Computed values

trigonal strontium silver selenide (SrAg2Se2) [P-3m1, No. 164]
functional: vdW-DF2
frequency of the lowest Γ-point optical mode (negative values denote imaginary frequencies): 44.58 cm⁻¹

AgCuAl4 [P4/mmm]
functional: DFT-LDA
electronic density of states near the Fermi level (within about 0.4 eV): 0.275 states/eV per atom

rhombohedral tungsten gallium carbide (W2GaC) [R3m, No. 160]
functional: optB86b-vdW
electronic density of states near the Fermi level (within about 0.2 eV): 0.631 states/eV per atom
Fermi velocity averaged over the Fermi surface: 4.344 10⁵ m/s

monoclinic Br2 I2 Mn1 Pb1 [C2/m, No. 12]
functional: r2SCAN+D3(BJ)
ρ_calc: 5.389 g/cm^3
average nearest-neighbor distance: 2.832 Å
unit-cell edge length a: 14.89 Å
lattice constant b: 4.229 Å
lattice parameter c: 7.520 Å
lattice parameter β (conventional cell): 118.4 deg